{"formula": "bare MgO(100)", "case": "one impact of a neutral 25 eV Ar atom, incident along the normal, aimed at a point 0.1 Å from the highest atom, which is O, on a line that passes 0.09 Å from O at the top and 0.10 Å from Mg 2.1 Å below the top, slab at 0 K, depths below the host's highest atom, negative above it", "xc": "r²SCAN molecular dynamics", "remark": "the total energy wasn't well conserved; one trajectory, not a mean", "E_k(slab) after 1.2 fs [eV]": 0.00, "E_k(slab) after 7.1 fs [eV]": 0.00, "E_k(slab) after 13.1 fs [eV]": 0.03, "E_k(slab) after 19.4 fs [eV]": 1.36, "E_k(slab) after 22.4 fs [eV]": 4.15, "E_k(slab) after 30 fs [eV]": 6.08}
{"formula": "hydroxylated monoclinic HfO2(-111), with 2.3 terminal OH and 2.3 bridging OH per nm², after 4.6 exchanges per nm² of OH for Cl", "case": "one impact of a neutral 25 eV Ar atom, incident along the normal, on a line that passes 0.71 Å from Cl 1.5 Å above the top and 0.86 Å from Hf 0.8 Å below the top, slab at 0 K, depths below the host's highest atom, negative above it", "xc": "r²SCAN molecular dynamics", "remark": "one trajectory, not a mean", "E_k(slab) after 1.2 fs [eV]": 0.00, "E_k(slab) after 7.1 fs [eV]": 0.00, "E_k(slab) after 13 fs [eV]": 0.02, "E_k(slab) after 19 fs [eV]": 0.55, "E_k(slab) after 24.2 fs [eV]": 4.13, "E_k(slab) after 27.2 fs [eV]": 8.01}
{"formula": "α-cristobalite SiO₂ (101) with 4.9 Q3 silanols/nm², after 2.5 HF/nm² was added", "case": "one impact of a neutral 50 eV Ar atom, 0° incidence (along the normal), aimed 0.1 Å from the top Si atom, passing an F 0.4 Å above the top at 0.65 Å and an Si 1.1 Å below the top at 0.10 Å, slab temperature 0 K, depths from the uppermost host atom, positive into the slab", "xc": "r²SCAN molecular dynamics", "remark": "the total energy wasn't well conserved; one trajectory, not a mean", "E_k(slab) after 226.9 fs [eV]": 12.67, "E_k(slab) after 550.6 fs [eV]": 3.75}